Simulation summary

gaseous MoCp(CO)3, name: tricarbonyl(cyclopentadienyl)molybdenum by ωB97M-V without VV10//ωB97X-D3(BJ) => magnitude of the dipole moment 3.56 D
Sb–Tl pair (neutral atoms, isolated), lowest electronic state found, positive if the Tl end is positive by scalar-relativistic r²SCAN => dipole moment μ at an interatomic distance of 2.6 Å 2.19 D
gaseous PH2(NEtMe), name: (ethylmethylamino)phosphine by ωB97M-V without VV10//ωB97X-D3(BJ) => magnitude of the dipole moment 1.40 D
gaseous NH2F, name: fluoroamine by ωB97M-V without VV10//ωB97X-D3(BJ) => magnitude of the dipole moment 2.27 D, mean electronic polarisability at zero frequency 2.20 Å³